Computed values

Nb2Ru, (001) slab, ~10 Å thick / WC / average DOS within approximately ±0.2 eV of the Fermi level 1.510 states/eV per atom
MnCo5Zn2 in No. 139, (100) face, t_film = 4.0 Å / GGA-PBEsol / average DOS within approximately ±0.2 eV of the Fermi level 1.021 states/eV per atom / spin polarization P close to the Fermi level -64.54 % / largest atomic spin magnetic moment 3.662 μ_B
Ti2Ni in I4/mmm, (110) surface, 12.6 Å film / LDA / average DOS within approximately ±0.2 eV of the Fermi level 1.091 states/eV per atom
trititanium aluminide (Ti3Al) in No. 139 / r²SCAN-L / average DOS within approximately ±0.2 eV of the Fermi level 1.020 states/eV per atom / Fermi-surface average of v_F 2.126 10⁵ m/s
ZrCd3 in No. 221, (111) face, t_film = 7.5 Å / GGA-PBEsol / average DOS within approximately ±0.2 eV of the Fermi level 0.988 states/eV per atom
CuAuSn in No. 216, (110) face, t_film = 10.7 Å / r²SCAN+SOC (remark: doubtful) / average DOS within approximately ±0.2 eV of the Fermi level 0.389 states/eV per atom
Rh3NiB2 in No. 12, (100) face, t_film = 10.9 Å / r²SCAN+rVV10 / average DOS within approximately ±0.2 eV of the Fermi level 0.835 states/eV per atom
Mg2RhSi in No. 194 / LDA / average DOS within approximately ±0.2 eV of the Fermi level 0.227 states/eV per atom
zirconium ditelluride (ZrTe2) in No. 12, (010) face, t_film = 11.6 Å / r²SCAN / average DOS within approximately ±0.2 eV of the Fermi level 0.205 states/eV per atom
V5Al3 in No. 139, (100) face, t_film = 5.5 Å / GGA-PBEsol / average DOS within approximately ±0.2 eV of the Fermi level 0.913 states/eV per atom
Pd2AsSe in No. 14, (001) face, t_film = 14.2 Å / GGA-PBEsol / average DOS within approximately ±0.2 eV of the Fermi level 0.509 states/eV per atom
Ta2NbWC2 in No. 156 / vdW-DF3-opt2 / average DOS within approximately ±0.2 eV of the Fermi level 0.327 states/eV per atom